Calculations on CoAg (P-6m2) (-3% uniaxial strain along [11-20]) with WC yield a density of states within about 0.2 eV of the Fermi level of 1.125 states/eV per atom, a mean Fermi velocity of 3.055 10⁵ m/s, a spin polarisation near the Fermi level of -73.98 % and a largest spin moment on one atom of 1.785 μB.
Calculations on ordered SnCdS0.5Se1.5 (Pm) (at 2 GPa) with optB88-vdW yield a density of states within about 0.2 eV of the Fermi level of 0.083 states/eV per atom.
Calculations on FePtNi2 (Pmmm) (-2.4% biaxial strain in the (001) plane) with AM05 yield a density of states within about 0.2 eV of the Fermi level of 0.973 states/eV per atom, a mean Fermi velocity of 2.882 10⁵ m/s, a spin polarisation near the Fermi level of -43.52 % and a largest spin moment on one atom of 2.762 μB.
With LDA, we obtain for TiNiGe2Si2 (C2) a density of states within about 0.2 eV of the Fermi level of 0.511 states/eV per atom.
Calculations on AgInTe2 (R3m) with AM05 yield a density of states within about 0.2 eV of the Fermi level of 0.456 states/eV per atom and a mean Fermi velocity of 6.085 10⁵ m/s.
With GGA-PBE, we obtain for a sheet of NbSSe a density of states within about 0.2 eV of the Fermi level of 0.939 states/eV per atom and a mean in-plane Young's modulus of the sheet of 85.25 N/m.
With GGA-PBE, we obtain for ordered Mn3Ge0.5Si0.5 (P4/mmm) (remark: not the ground state) a density of states within about 0.2 eV of the Fermi level of 1.100 states/eV per atom, a spin polarisation near the Fermi level of 51.66 % and a largest spin moment on one atom of 1.864 μB.
Calculations on cubic perovskite BaFeO3 (-0.5% biaxial strain in the (001) plane) with GGA-PBEsol yield a density of states within about 0.2 eV of the Fermi level of 0.216 states/eV per atom, a spin polarisation near the Fermi level of -16.77 %, a largest spin moment on one atom of 2.714 μB, an energy relative to the unstrained cell of 0.504 meV/atom and a mean in-plane stress, positive in tension of -1.478 GPa.
Calculations on Li2AgSn (Fm-3m) with GGA-PBEsol yield a density of states within about 0.2 eV of the Fermi level of 0.297 states/eV per atom and a mean Fermi velocity of 10.63 10⁵ m/s.
With r²SCAN+rVV10, we obtain for TaWSi2 (Pmmm) (at 3 GPa) a density of states within about 0.2 eV of the Fermi level of 0.466 states/eV per atom and a mean Fermi velocity of 7.314 10⁵ m/s.
Calculations on TiWNiCu (P4mm) with RPBE yield a density of states within about 0.2 eV of the Fermi level of 0.788 states/eV per atom and a mean Fermi velocity of 2.436 10⁵ m/s.
With r²SCAN, we obtain for Ta (Im-3m) (+3% biaxial strain in the (110) plane) a density of states within about 0.2 eV of the Fermi level of 1.364 states/eV per atom, a mean Fermi velocity of 5.713 10⁵ m/s and a mean in-plane stress, positive in tension of 6.813 GPa.
Calculations on WSnS3Se (P3m1) (+1% biaxial strain in the (0001) plane) with r²SCAN+rVV10 yield a density of states within about 0.2 eV of the Fermi level of 0.242 states/eV per atom.
Calculations on VWO5 (I4mm) (at 1.5 GPa) with GGA-PBEsol yield a density of states within about 0.2 eV of the Fermi level of 0.307 states/eV per atom.
With PW91, we obtain for zinc-blende niobium nitride a density of states within about 0.2 eV of the Fermi level of 0.728 states/eV per atom and a mean Fermi velocity of 3.526 10⁵ m/s.
With GGA-PBEsol, we obtain for Sc2CO (R-3m) a density of states within about 0.2 eV of the Fermi level of 0.092 states/eV per atom.
With rSCAN, we obtain for rock-salt titanium nitride a density of states within about 0.2 eV of the Fermi level of 0.404 states/eV per atom and a mean Fermi velocity of 7.377 10⁵ m/s.
Calculations on tantalum phosphide (TaP) (P-6m2) (on the lattice of MoP) with vdW-DF-C09 yield a density of states within about 0.2 eV of the Fermi level of 0.160 states/eV per atom.
With GGA-PBE, we obtain for niobium phosphide (NbP) (P-6m2) a density of states within about 0.2 eV of the Fermi level of 0.256 states/eV per atom.
With GGA-PBEsol, we obtain for molybdenum iron boride (Mo2FeB2) (P4/mbm) (+2% uniaxial strain along [100], other dimensions held) a density of states within about 0.2 eV of the Fermi level of 0.548 states/eV per atom, a spin polarisation near the Fermi level of -29.87 %, a largest spin moment on one atom of 1.657 μB, an energy relative to the unstrained cell of 5.695 meV/atom and a uniaxial stress, positive in tension of 8.880 GPa.
Calculations on Hf2Rh (I4/mcm) (+2% biaxial strain in the (100) plane, other dimensions held) with r²SCAN yield a density of states within about 0.2 eV of the Fermi level of 1.040 states/eV per atom, an energy relative to the unstrained cell of 13.00 meV/atom and a mean in-plane stress, positive in tension of 5.492 GPa.
With LDA, we obtain for PdNi7 (P2/m) a density of states within about 0.2 eV of the Fermi level of 1.697 states/eV per atom, a spin polarisation near the Fermi level of -78.53 % and a largest spin moment on one atom of 0.658 μB.
Calculations on Fe5Pt3Ni2 (P4/mmm) (+0.75% uniaxial strain along [100]) with GGA-PBEsol yield a density of states within about 0.2 eV of the Fermi level of 0.716 states/eV per atom, a spin polarisation near the Fermi level of -47.42 %, a largest spin moment on one atom of 2.777 μB, an energy relative to the unstrained cell of 0.617 meV/atom and a uniaxial stress, positive in tension of 2.191 GPa.
Calculations on rhodium germanide (RhGe) (P63/mmc) with GGA-PBEsol yield a density of states within about 0.2 eV of the Fermi level of 0.374 states/eV per atom and a mean Fermi velocity of 7.505 10⁵ m/s.